Calculated properties

Calculations on gaseous Fe(CO)3(NMe3) (name: tricarbonyl(trimethylamine)iron) with ωB97M-V//ωB97X-D3(BJ) (remark: a ground state's spin is unsure) yield a cation relaxation energy (E_relaxed − E_neutral geometry) of -0.70 eV. Calculations on diffusion of the Si vacancy along the Σ5 (310)[001] symmetric tilt grain boundary in fluorite CoSi2 with DFT (PBEsol) (remark: not checked against measurements) yield an energy barrier to migration along [001] of 1.63 eV, an energy barrier to migration along [1-30] of 1.97 eV, a migration barrier along the easiest direction, referenced to bulk of -0.10 eV and a migration barrier in the easiest direction minus the bulk's, plus the segregation energy of -1.66 eV. With HSE06 (partly with r2SCAN force constants) + T-matrix and Boltzmann transport, we obtain for a Si_Ga center in ZB gallium arsenide (defect charge +1, carrier-phonon scattering not included) (remark: the same calculation in r2SCAN missed its lab check on dopants that give free carriers; the defect's scattering is probably a little low) a lattice thermal conductivity at 300 K for a defect concentration of 1 × 10¹⁷ cm⁻³ of 46.2 W/(m K), a lattice thermal conductivity at 300 K for a defect concentration of 1 × 10¹⁸ cm⁻³ of 46.0 W/(m K), a phonon thermal conductivity at 300 K and a defect density of 1 × 10¹⁹ cm⁻³ of 44.9 W/(m K), a lattice thermal conductivity κ_L (300 K, 1e20 defects/cm³) of 37.6 W/(m K) and a lattice thermal conductivity κ_L (300 K, 1e21 defects/cm³) of 21.9 W/(m K). Calculations on the bond scission of adsorbed CH3C(CH2)NH2 that gives CH3C(CH)NH2* and H* on rhodium (111) with optB88-vdW//rev-vdW-DF2 (remark: not checked against measurements) yield a reaction energy at infinite separation of the adsorbed species of -0.11 eV. With HSE06-D3(BJ)//r2SCAN+rVV10, we obtain for the reaction Hf* + F* + CH4(g) → Hf(CH3)* + HF(g) at a top Hf atom (originally bonded to 6 F) on HfF4(100) surface (1.52 nm² supercell) (remark: not checked against measurements) a ligand-uptake reaction energy of 2.19 eV. With r2SCAN ΔSCF on r2SCAN+rVV10 geometries, we obtain for an F atom (in FS; bonded to S) of reacted SF4 (split into FS (on Si) and 3 × F (on Si)) on clean Si(100)-p(2×2) with buckled dimers (areal coverage of 0.85 per square nanometer) (remark: its lab check passed, but had no case like this; other products may be lower; less sure, as electrons probably drifted into a level that the hole pulls down) a BE(F 1s) relative to E_vac of the surface prior to adsorption (single-line experimental calibration) of 689.96 eV. With r2SCAN-D4//ωB97X-D3(BJ), we obtain for the gas-phase ion-pair formation e⁻ + MoCpH2 → MoCpH⁺ + H⁻ + e⁻ (remark: not checked against measurements) a minimum energy thermochemically required for the reaction at 0 K of 8.41 eV. Calculations on the gas-phase dissociative ionization e⁻ + CoCl2(OMe2) → CoCl2 + Me2O⁺ + 2 e⁻ with r2SCAN-D4//ωB97X-D3(BJ) (remark: not checked against measurements) yield a minimum energy thermochemically required for the reaction at 0 K of 10.29 eV. With DFT (r2SCAN), we obtain for a Zn atom (bonded to 4 O; 3.19 Å from the defect) at interstitial H (charge -1; as H on metal; nearest metals Zn at 1.7 Å, In at 1.9 Å, Zn at 2.3 Å, Zn at 2.9 Å and Ga at 3.1 Å) in amorphous In-Ga-Zn-O (In:Ga:Zn = 1:1:2) (remark: such values missed their lab check; a learned potential made the glass; usually not the lowest form at this charge; includes a lasting rearrangement of the glass) a QCC C_Q for Zn-67 of 25.6 MHz and a quadrupolar asymmetry of 0.58. With B3LYP-D4/C-PCM, we obtain for the intermediate in the aqueous cleavage of the Si-H bond of Si(OSiH3)2(SiH3)-H (a cluster model of silicon's native oxide) by OH⁻ (3 further explicit waters, etchant at 1 mol/L, associative path; at this point: adduct) a Si-H bond distance (bond to the leaving group) of 1.500 Å. With ωB97X-D3(BJ), we obtain for the formation of Sn(SiH2Cl)Cl3 from SnCl4 and SiH2 via gas-phase insertion a Hirshfeld charge of the tin atom in the product of 0.44 e and a Hirshfeld charge of the silicon atom in the product of 0.28 e. With BEEF-vdW on rescaled rev-vdW-DF2 geometries, we obtain for substitutional Mg at a lattice site 0.7 Å below the stepped Ir(211) surface (remark: the same calculation in rev-vdW-DF2 missed its lab check on pure metals) a formation energy of substitutional Mg on the Ir site (referenced to the elemental solids) of -1.51 eV and an E_seg (vs. equivalent site 4.6 Å deep, negative when this site is preferred) of -1.01 eV. With PBE0-D3(BJ), we obtain for the gas-phase reaction MnCp(CO)2(py) → MnCp(CO)(py) + CO (py: pyridine) (remark: this method missed its lab check; a ground state's spin is unsure) a bond dissociation enthalpy at 298 K of 153.3 kJ mol⁻¹ and a molar reaction entropy Δ_rS_m at 298 K and 1 bar of 184 J/(mol K). With DFT (PBEsol), we obtain for hexagonal CaNi2Si (P63/mmc) (remark: not checked against measurements) an electron-phonon coupling parameter of 0.328, an electron–phonon transport coupling parameter λ_tr for current along a of 0.327, a transport electron-phonon coupling constant λ_tr along c of 0.307 and a logarithmically averaged phonon energy ħω_log of 19.1 meV. With r2SCAN-D4//ωB97X-D3(BJ), we obtain for the gas-phase dissociative electron attachment e⁻ + AlH2(iPr) → AlH(iPr) + H⁻ (remark: not checked against measurements) a minimum energy thermochemically required for the reaction at 0 K of 2.71 eV. Calculations on a surface O atom (bonded to 2 Al, and to Al of the adsorbate; 0.1 Å above the adsorbate-free surface's top heavy atom; one of 2 alike) beside reacted AlMe2Cl (split into C2H6Al (on Al and O) and Cl (on Al)) on clean amorphous Al2O3 surface (areal coverage of 0.90 per square nanometer) with r2SCAN ΔSCF on r2SCAN+rVV10 geometries (remark: its lab check passed, but had no case like this; one small patch, and a learned potential made the glass; other products may be lower) yield a BE(O 1s) relative to E_vac of the surface prior to adsorption (single-line experimental calibration) of 537.28 eV, an O 1s relative binding energy (substrate line set to zero) of 0.41 eV, an O 1s core-level shift excluding final-state screening, relative to the same line of the substrate of 0.30 eV and a final-state (screening) contribution to the O 1s binding energy shift from the substrate line of 0.11 eV.